{"formula": "a single Mg adatom on monolayer h-BN", "xc": "r2SCAN+rVV10", "nearest-neighbour distance to N at the preferred adsorption site [Å]": 3.84, "perpendicular height over the clean surface's highest atom, in the most favorable site [Å]": 3.57, "Bader charge at the preferred adsorption site [e]": 0.06, "absolute value of the Hirshfeld-projected spin moment on the adatom, most stable site [μB]": 0.00}